amorphous SiO₂ surface with an OH density of 4.1 nm⁻², MoCl5 adsorbed on a full inhibitor layer of trimethoxy(propyl)silane (bound by Si(nPr)(OMe)3 + H* → SiC5H13O2* + CH4O; 2.8 per nm²), less one molecule per cell,, 1.45 nm² slab cell, gas phase at 10 Pa; transition-state theory on rev-vdW-DF2//r²SCAN+rVV10 (remark: not checked against measurements; one patch of a glass that a learned potential made; the slab has a lower form; with estimated vibrations); log10 of the equilibrium fractional coverage by the intact molecule at 400 °C, ignoring reactions: -6.9